DFT results

compound & symmetry & system & theory & cleavage energy Ecl [J m-2] \\
\hline
ordered Hf₀.₆Zr₀.₄S₀.₄Se₁.₆ & Cm & 2D sheet, 2-layer stack & MACE-MPA-0+D3(BJ) (machine-learned potential) & 0.46 \\
SbSeCl & P6₃mc & 2D sheet, 1 monolayer & rVV10 & 0.33 \\